Simulation summary

Ti-W-Al compound Ti6W5Al (space group Immm), -3% [100] uniaxial strain by DFT (r2SCAN) -> longest Al–X distance (X = first-shell neighbor) 3.206 Å, average transverse strain 1.124 %
BAl6P2As5 (space group Imm2), ε_biax = +1% in the (001) plane by DFT (r2SCAN) -> longest Al–X distance (X = first-shell neighbor) 2.441 Å, out-of-plane strain normal to (001) -0.853 %
Ru-Ni-Al compound Ru4NiAl5 (space group C2/m), +1.5% [010] uniaxial strain by DFT (r2SCAN) -> longest Al–X distance (X = first-shell neighbor) 3.034 Å, average transverse strain -0.355 %
In2AlGaSe4 (space group P1) by DFT (PBEsol) -> longest Al–X distance (X = first-shell neighbor) 2.436 Å
Ti-Co-Al compound Ti4CoAl3 (space group Cm), ε_biax = -1% in the (001) plane by DFT (r2SCAN) -> longest Al–X distance (X = first-shell neighbor) 3.340 Å, out-of-plane strain normal to (001) 1.219 %
In2AlGaS4 (space group C2), at 6 GPa by DFT (PBEsol) -> longest Al–X distance (X = first-shell neighbor) 2.257 Å, volumetric strain -15.81 %
Al2In2NAs3 (space group Pmm2), -1% [001] uniaxial strain by DFT (r2SCAN) -> longest Al–X distance (X = first-shell neighbor) 1.901 Å, average transverse strain 0.355 %
In3AlRh2Cu2Fe4Hf4 (space group Fmm2), ε_biax = -1% in the (001) plane by DFT (PBEsol) -> longest Al–X distance (X = first-shell neighbor) 2.626 Å, out-of-plane strain normal to (001) 1.317 %
Al2B3As3Sb2 (space group Imm2), +2% [010] uniaxial strain by DFT (r2SCAN) -> longest Al–X distance (X = first-shell neighbor) 2.582 Å, average transverse strain -0.467 %
Al3In3Se2Te4 (space group Cm), ε_biax = +0.5% in the (001) plane by HSE06+D3 -> longest Al–X distance (X = first-shell neighbor) 2.726 Å, out-of-plane strain normal to (001) -0.173 %
manganese aluminum germanide (MnAl2Ge) (space group Cmcm), ε_biax = -1.5% in the (010) plane by DFT (PBEsol) -> longest Al–X distance (X = first-shell neighbor) 3.079 Å, out-of-plane strain normal to (010) 1.723 %
aluminum gold oxide (AlAu3O6) (space group C2/m), -1% [010] uniaxial strain by hybrid DFT (HSE06) -> longest Al–X distance (X = first-shell neighbor) 1.966 Å, average transverse strain 0.384 %
Ga2Al4N3P3 (space group Cm), -2% biaxial strain in the (100) plane by hybrid DFT (HSE06) -> longest Al–X distance (X = first-shell neighbor) 1.975 Å, out-of-plane strain normal to (100) 1.448 %
InAl3P3Sb (space group Pmm2), +2% uniaxial strain along [001] by DFT (r2SCAN) -> longest Al–X distance (X = first-shell neighbor) 2.620 Å, average transverse strain -0.637 %
aluminum niobium oxide (AlNbO4) (space group P2_12_12) by DFT (PBEsol) -> longest Al–X distance (X = first-shell neighbor) 1.991 Å
aluminum gallium oxide (Al3GaO4) (space group C2), ε_biax = -1% in the (001) plane by hybrid DFT (HSE06) -> longest Al–X distance (X = first-shell neighbor) 1.983 Å, out-of-plane strain normal to (001) 0.088 %
Nb-W-Pt-Al compound NbW2Pt2Al4 (space group C222), at 2 GPa by DFT (r2SCAN) -> longest Al–X distance (X = first-shell neighbor) 2.833 Å, volumetric strain -1.001 %
C6H8Al2O4 (space group P-1), at 3 GPa by rVV10 -> longest Al–X distance (X = first-shell neighbor) 1.938 Å, volumetric strain -10.83 %
Al2PAs (space group R3m), -2.4% biaxial strain in the (10-10) plane by hybrid DFT (HSE06) -> longest Al–X distance (X = first-shell neighbor) 2.421 Å, out-of-plane strain normal to (10-10) 1.638 %